Simulation summary

Task: estimate the WC result for K2SrSnBr6 (space group No. 146) (remark: doubtful: it includes the strain energy of another functional's geometry).
Answer: formation enthalpy -1.69 eV/atom